Calculated properties

With rev-vdW-DF2//r²SCAN+rVV10, we obtain for the removal of one surface atom as SiCl4(g) on initially bare Si0.5Ge0.5(100), with buckled dimers (p(2×2)), after adsorbing 6.5 HCl per nm² (1.23 nm² cell) (remark: not checked against measurements; a rebuilt layer, which a real surface needn't reach; an upper bound; one random arrangement of the alloy) an energy required for removal at the least strongly held site found, any ligands being taken from the surface of 2.20 eV.

With RPBE//r²SCAN+rVV10, we obtain for the removal of one surface atom as IrF6(g) on F-covered Ir(111) at a coverage of 11.8 F atoms/nm², starting from the clean surface (surface unit cell of 0.76 nm²) (remark: not checked against measurements; an upper bound) an energy required for removal at the least strongly held site found, any ligands being taken from the surface of 3.21 eV.

With HSE06//r²SCAN+rVV10, we obtain for the removal of one surface atom as H2O(g) on HCl/m-ZrO2(-111) at a coverage of 10.5 HCl per nm², starting from the clean surface (surface unit cell of 1.33 nm²) (remark: not checked against measurements; a rebuilt layer, which a real surface needn't reach; an upper bound) an energy required for removal at the least strongly held site found, any ligands being taken from the surface of 0.86 eV.

Calculations on the removal of one surface atom as NH3(g) on rearranged NH2- and NH-terminated amorphous Si3N4 surface at an adsorbed HF coverage of 6.9 nm⁻² (surface unit cell of 1.16 nm²) with HSE06//r²SCAN+rVV10 (remark: not checked against measurements; a rebuilt layer, which a real surface needn't reach; an upper bound; one patch of a glass that a learned potential made) yield an energy required for removal at the least strongly held site found, any ligands being taken from the surface of 0.26 eV.

With r²SCAN+rVV10, we obtain for the removal of one surface atom as MoO3(g) on 1L-MoS2 after S → O exchange of 11.5 S per nm² (surface unit cell of 1.40 nm²) (remark: not checked against measurements; an upper bound) an energy required for removal at the least strongly held site found, any ligands being taken from the surface of 10.60 eV.

Calculations on the removal of one surface atom as HfBr4(g) on HBr/m-HfO2(-111) at a coverage of 6.9 HBr per nm², starting from the clean surface (surface unit cell of 1.31 nm²) with r²SCAN+rVV10 (remark: not checked against measurements; a rebuilt layer, which a real surface needn't reach; an upper bound) yield an energy required for removal at the least strongly held site found, any ligands being taken from the surface of 3.99 eV.

With rev-vdW-DF2//r²SCAN+rVV10, we obtain for the removal of one surface atom as Ru(g) on initially bare Ru(0001), after adsorbing 7.9 O per nm² (0.76 nm² cell) (remark: not checked against measurements; an upper bound) an energy required for removal at the least strongly held site found, any ligands being taken from the surface of 8.42 eV.

Calculations on the removal of one surface atom as AlCl3(g) on initially bare AlN(10-10), after replacing 1.1 N per nm² by 3 Cl each (0.93 nm² cell) with HSE06//r²SCAN+rVV10 (remark: not checked against measurements; an upper bound) yield an energy required for removal at the least strongly held site found, any ligands being taken from the surface of 6.72 eV.